DFT results

With r2SCAN, from the optical spectrum, we obtain for SrTa2Ir2 (I4/mmm) (wavelength: 633, thickness: 10) a plasma frequency ωp of the free electrons of 3.87 eV.